Calculations on the gas-phase dissociative ionization e⁻ + C6H5F → Ph⁺ + F + 2 e⁻ (parent molecule: fluorobenzene) with ωB97M-V//ωB97X-D3(BJ) yield a thermodynamic threshold energy at 0 K of 13.60 eV.